First-principles data

FeCa₂N₂ (No. 12) | r²SCAN | root-mean-square displacement of nitrogen atoms along a at 298 K 0.084 angstrom | u_rms(N) along b at 298 K 0.089 angstrom | r.m.s. amplitude of thermal vibration of N along the c-axis at T = 298 K 0.084 angstrom
perovskite CaZrS3 (Pnma) | r²SCAN | root-mean-square displacement of calcium atoms along a at 298 K 0.096 angstrom | u_rms(Ca) along b at 298 K 0.134 angstrom | r.m.s. amplitude of thermal vibration of Ca along the c-axis at T = 298 K 0.118 angstrom | root-mean-square displacement of zirconium atoms along a at 298 K 0.085 angstrom | u_rms(Zr) along b at 298 K 0.087 angstrom | r.m.s. amplitude of thermal vibration of Zr along the c-axis at T = 298 K 0.094 angstrom
Na6WO6 (R-3) | r²SCAN | r.m.s. amplitude of thermal vibration of Na along the c-axis at T = 298 K 0.105 angstrom | rms thermal displacement of Na atoms normal to the c axis at 298 K 0.103 angstrom | r.m.s. amplitude of thermal vibration of W along the c-axis at T = 298 K 0.072 angstrom | rms thermal displacement of W atoms normal to the c axis at 298 K 0.064 angstrom | r.m.s. amplitude of thermal vibration of O along the c-axis at T = 298 K 0.091 angstrom | rms thermal displacement of O atoms normal to the c axis at 298 K 0.083 angstrom
BiBaO₂Cl (No. 63) | r²SCAN | root-mean-square displacement of barium atoms along a at 298 K 0.099 angstrom | u_rms(Ba) along b at 298 K 0.105 angstrom | r.m.s. amplitude of thermal vibration of Ba along the c-axis at T = 298 K 0.097 angstrom | root-mean-square displacement of bismuth atoms along a at 298 K 0.100 angstrom | u_rms(Bi) along b at 298 K 0.098 angstrom | r.m.s. amplitude of thermal vibration of Bi along the c-axis at T = 298 K 0.083 angstrom
ScNaCl₄ (No. 60) | r²SCAN+rVV10 | root-mean-square displacement of sodium atoms along a at 298 K 0.168 angstrom | u_rms(Na) along b at 298 K 0.149 angstrom | r.m.s. amplitude of thermal vibration of Na along the c-axis at T = 298 K 0.168 angstrom | root-mean-square displacement of scandium atoms along a at 298 K 0.139 angstrom | u_rms(Sc) along b at 298 K 0.125 angstrom | r.m.s. amplitude of thermal vibration of Sc along the c-axis at T = 298 K 0.114 angstrom
NbO₂ (No. 14) | r²SCAN | root-mean-square displacement of niobium atoms along a at 298 K 0.056 angstrom | u_rms(Nb) along b at 298 K 0.054 angstrom | r.m.s. amplitude of thermal vibration of Nb along the c-axis at T = 298 K 0.052 angstrom | root-mean-square displacement of oxygen atoms along a at 298 K 0.071 angstrom | u_rms(O) along b at 298 K 0.073 angstrom | r.m.s. amplitude of thermal vibration of O along the c-axis at T = 298 K 0.070 angstrom
Co₂ScSi₂ (No. 139) | r²SCAN | r.m.s. amplitude of thermal vibration of Sc along the c-axis at T = 298 K 0.082 angstrom | rms thermal displacement of Sc atoms normal to the c axis at 298 K 0.073 angstrom | r.m.s. amplitude of thermal vibration of Co along the c-axis at T = 298 K 0.066 angstrom | rms thermal displacement of Co atoms normal to the c axis at 298 K 0.056 angstrom | r.m.s. amplitude of thermal vibration of Si along the c-axis at T = 298 K 0.062 angstrom | rms thermal displacement of Si atoms normal to the c axis at 298 K 0.064 angstrom
MnSrO₂I (No. 63) | r²SCAN+U | root-mean-square displacement of strontium atoms along a at 298 K 0.088 angstrom | u_rms(Sr) along b at 298 K 0.111 angstrom | r.m.s. amplitude of thermal vibration of Sr along the c-axis at T = 298 K 0.094 angstrom | root-mean-square displacement of manganese atoms along a at 298 K 0.075 angstrom | u_rms(Mn) along b at 298 K 0.132 angstrom | r.m.s. amplitude of thermal vibration of Mn along the c-axis at T = 298 K 0.069 angstrom
RhBa₂O₃F (No. 129) | r²SCAN | r.m.s. amplitude of thermal vibration of F along the c-axis at T = 298 K 0.133 angstrom | rms thermal displacement of F atoms normal to the c axis at 298 K 0.130 angstrom
Mn₃Rb₂Se₄ (No. 72) | r²SCAN+rVV10 | root-mean-square displacement of rubidium atoms along a at 298 K 0.151 angstrom | u_rms(Rb) along b at 298 K 0.144 angstrom | r.m.s. amplitude of thermal vibration of Rb along the c-axis at T = 298 K 0.148 angstrom | root-mean-square displacement of manganese atoms along a at 298 K 0.114 angstrom | u_rms(Mn) along b at 298 K 0.117 angstrom | r.m.s. amplitude of thermal vibration of Mn along the c-axis at T = 298 K 0.123 angstrom
reedmergnerite (NaSi₃BO₈) | r²SCAN | root-mean-square displacement of sodium atoms along a at 298 K 0.155 angstrom | u_rms(Na) along b at 298 K 0.170 angstrom | r.m.s. amplitude of thermal vibration of Na along the c-axis at T = 298 K 0.127 angstrom | root-mean-square displacement of silicon atoms along a at 298 K 0.068 angstrom | u_rms(Si) along b at 298 K 0.068 angstrom | r.m.s. amplitude of thermal vibration of Si along the c-axis at T = 298 K 0.065 angstrom
YP₅ (No. 11) | r²SCAN | root-mean-square displacement of yttrium atoms along a at 298 K 0.088 angstrom | u_rms(Y) along b at 298 K 0.076 angstrom | r.m.s. amplitude of thermal vibration of Y along the c-axis at T = 298 K 0.075 angstrom | root-mean-square displacement of phosphorus atoms along a at 298 K 0.086 angstrom | u_rms(P) along b at 298 K 0.081 angstrom | r.m.s. amplitude of thermal vibration of P along the c-axis at T = 298 K 0.082 angstrom
V₃GaZn₂O₈ (No. 148) | r²SCAN+U | r.m.s. amplitude of thermal vibration of Zn along the c-axis at T = 298 K 0.073 angstrom | rms thermal displacement of Zn atoms normal to the c axis at 298 K 0.070 angstrom | r.m.s. amplitude of thermal vibration of Ga along the c-axis at T = 298 K 0.056 angstrom | rms thermal displacement of Ga atoms normal to the c axis at 298 K 0.065 angstrom | r.m.s. amplitude of thermal vibration of V along the c-axis at T = 298 K 0.061 angstrom | rms thermal displacement of V atoms normal to the c axis at 298 K 0.060 angstrom
NbScMg₂O₆ (No. 146) | r²SCAN | r.m.s. amplitude of thermal vibration of O along the c-axis at T = 298 K 0.076 angstrom | rms thermal displacement of O atoms normal to the c axis at 298 K 0.071 angstrom
GaAlAsP (R3m) | r²SCAN | r.m.s. amplitude of thermal vibration of Ga along the c-axis at T = 298 K 0.088 angstrom | rms thermal displacement of Ga atoms normal to the c axis at 298 K 0.086 angstrom | r.m.s. amplitude of thermal vibration of Al along the c-axis at T = 298 K 0.086 angstrom | rms thermal displacement of Al atoms normal to the c axis at 298 K 0.088 angstrom | r.m.s. amplitude of thermal vibration of As along the c-axis at T = 298 K 0.082 angstrom | rms thermal displacement of As atoms normal to the c axis at 298 K 0.083 angstrom
Ga₄CO₄ (No. 36) | r²SCAN | root-mean-square displacement of gallium atoms along a at 298 K 0.066 angstrom | u_rms(Ga) along b at 298 K 0.074 angstrom | r.m.s. amplitude of thermal vibration of Ga along the c-axis at T = 298 K 0.071 angstrom | root-mean-square displacement of carbon atoms along a at 298 K 0.067 angstrom | u_rms(C) along b at 298 K 0.076 angstrom | r.m.s. amplitude of thermal vibration of C along the c-axis at T = 298 K 0.070 angstrom
MnLi₂SiO₄ (No. 7) | r²SCAN+U | root-mean-square displacement of silicon atoms along a at 298 K 0.073 angstrom | u_rms(Si) along b at 298 K 0.069 angstrom | r.m.s. amplitude of thermal vibration of Si along the c-axis at T = 298 K 0.073 angstrom | root-mean-square displacement of oxygen atoms along a at 298 K 0.089 angstrom | u_rms(O) along b at 298 K 0.086 angstrom | r.m.s. amplitude of thermal vibration of O along the c-axis at T = 298 K 0.088 angstrom
CuLa₃SiSe₇ (No. 173) | r²SCAN+rVV10 | r.m.s. amplitude of thermal vibration of Se along the c-axis at T = 298 K 0.095 angstrom | rms thermal displacement of Se atoms normal to the c axis at 298 K 0.092 angstrom
brownmillerite-type FeMnCa₂O₅ | r²SCAN+U | root-mean-square displacement of calcium atoms along a at 298 K 0.094 angstrom | u_rms(Ca) along b at 298 K 0.078 angstrom | r.m.s. amplitude of thermal vibration of Ca along the c-axis at T = 298 K 0.086 angstrom | root-mean-square displacement of manganese atoms along a at 298 K 0.055 angstrom | u_rms(Mn) along b at 298 K 0.083 angstrom | r.m.s. amplitude of thermal vibration of Mn along the c-axis at T = 298 K 0.056 angstrom
C6H6N4S2 (P21/c) | r²SCAN+rVV10 | root-mean-square displacement of nitrogen atoms along a at 298 K 0.157 angstrom | u_rms(N) along b at 298 K 0.153 angstrom | r.m.s. amplitude of thermal vibration of N along the c-axis at T = 298 K 0.161 angstrom | root-mean-square displacement of sulfur atoms along a at 298 K 0.165 angstrom | u_rms(S) along b at 298 K 0.184 angstrom | r.m.s. amplitude of thermal vibration of S along the c-axis at T = 298 K 0.121 angstrom
Bi₂Sr₂O₅ (No. 62) | r²SCAN | root-mean-square displacement of oxygen atoms along a at 298 K 0.118 angstrom | u_rms(O) along b at 298 K 0.112 angstrom | r.m.s. amplitude of thermal vibration of O along the c-axis at T = 298 K 0.110 angstrom
Ca6Cu2Sn7 (C2/m) | r²SCAN | root-mean-square displacement of calcium atoms along a at 298 K 0.106 angstrom | u_rms(Ca) along b at 298 K 0.106 angstrom | r.m.s. amplitude of thermal vibration of Ca along the c-axis at T = 298 K 0.110 angstrom | root-mean-square displacement of copper atoms along a at 298 K 0.117 angstrom | u_rms(Cu) along b at 298 K 0.118 angstrom | r.m.s. amplitude of thermal vibration of Cu along the c-axis at T = 298 K 0.104 angstrom
AlInBaTe₄ (No. 125) | r²SCAN+rVV10 | r.m.s. amplitude of thermal vibration of Te along the c-axis at T = 298 K 0.120 angstrom | rms thermal displacement of Te atoms normal to the c axis at 298 K 0.127 angstrom
CaScAlSiO6 (P21/c) | r²SCAN | root-mean-square displacement of aluminum atoms along a at 298 K 0.065 angstrom | u_rms(Al) along b at 298 K 0.068 angstrom | r.m.s. amplitude of thermal vibration of Al along the c-axis at T = 298 K 0.061 angstrom | root-mean-square displacement of silicon atoms along a at 298 K 0.061 angstrom | u_rms(Si) along b at 298 K 0.065 angstrom | r.m.s. amplitude of thermal vibration of Si along the c-axis at T = 298 K 0.059 angstrom
EuS₂C₂N₂ (No. 15) | r²SCAN | root-mean-square displacement of nitrogen atoms along a at 298 K 0.152 angstrom | u_rms(N) along b at 298 K 0.124 angstrom | r.m.s. amplitude of thermal vibration of N along the c-axis at T = 298 K 0.132 angstrom | root-mean-square displacement of sulfur atoms along a at 298 K 0.128 angstrom | u_rms(S) along b at 298 K 0.132 angstrom | r.m.s. amplitude of thermal vibration of S along the c-axis at T = 298 K 0.196 angstrom
Sr₅B₄TeO₁₄ (No. 128) | r²SCAN | r.m.s. amplitude of thermal vibration of Sr along the c-axis at T = 298 K 0.119 angstrom | rms thermal displacement of Sr atoms normal to the c axis at 298 K 0.120 angstrom | r.m.s. amplitude of thermal vibration of B along the c-axis at T = 298 K 0.086 angstrom | rms thermal displacement of B atoms normal to the c axis at 298 K 0.081 angstrom | r.m.s. amplitude of thermal vibration of Te along the c-axis at T = 298 K 0.091 angstrom | rms thermal displacement of Te atoms normal to the c axis at 298 K 0.067 angstrom
FeMnB₂ (No. 38) | r²SCAN | root-mean-square displacement of manganese atoms along a at 298 K 0.053 angstrom | u_rms(Mn) along b at 298 K 0.052 angstrom | r.m.s. amplitude of thermal vibration of Mn along the c-axis at T = 298 K 0.049 angstrom | root-mean-square displacement of iron atoms along a at 298 K 0.054 angstrom | u_rms(Fe) along b at 298 K 0.055 angstrom | r.m.s. amplitude of thermal vibration of Fe along the c-axis at T = 298 K 0.050 angstrom
W₂Se₃S (No. 187) | r²SCAN+rVV10 | r.m.s. amplitude of thermal vibration of W along the c-axis at T = 298 K 0.063 angstrom | rms thermal displacement of W atoms normal to the c axis at 298 K 0.064 angstrom | r.m.s. amplitude of thermal vibration of Se along the c-axis at T = 298 K 0.068 angstrom | rms thermal displacement of Se atoms normal to the c axis at 298 K 0.072 angstrom | r.m.s. amplitude of thermal vibration of S along the c-axis at T = 298 K 0.070 angstrom | rms thermal displacement of S atoms normal to the c axis at 298 K 0.074 angstrom
LaK₂Cl₅ (No. 62) | r²SCAN+rVV10 | root-mean-square displacement of chlorine atoms along a at 298 K 0.152 angstrom | u_rms(Cl) along b at 298 K 0.137 angstrom | r.m.s. amplitude of thermal vibration of Cl along the c-axis at T = 298 K 0.138 angstrom
MgBi₂F₁₂ (No. 2) | r²SCAN+rVV10 | root-mean-square displacement of fluorine atoms along a at 298 K 0.131 angstrom | u_rms(F) along b at 298 K 0.131 angstrom | r.m.s. amplitude of thermal vibration of F along the c-axis at T = 298 K 0.136 angstrom
MnNbGe (No. 189) | r²SCAN | r.m.s. amplitude of thermal vibration of Nb along the c-axis at T = 298 K 0.063 angstrom | rms thermal displacement of Nb atoms normal to the c axis at 298 K 0.064 angstrom | r.m.s. amplitude of thermal vibration of Mn along the c-axis at T = 298 K 0.081 angstrom | rms thermal displacement of Mn atoms normal to the c axis at 298 K 0.067 angstrom | r.m.s. amplitude of thermal vibration of Ge along the c-axis at T = 298 K 0.064 angstrom | rms thermal displacement of Ge atoms normal to the c axis at 298 K 0.068 angstrom
CaAs2O6 (P63/mcm) | r²SCAN | r.m.s. amplitude of thermal vibration of Ca along the c-axis at T = 298 K 0.071 angstrom | rms thermal displacement of Ca atoms normal to the c axis at 298 K 0.081 angstrom | r.m.s. amplitude of thermal vibration of As along the c-axis at T = 298 K 0.068 angstrom | rms thermal displacement of As atoms normal to the c axis at 298 K 0.055 angstrom | r.m.s. amplitude of thermal vibration of O along the c-axis at T = 298 K 0.079 angstrom | rms thermal displacement of O atoms normal to the c axis at 298 K 0.073 angstrom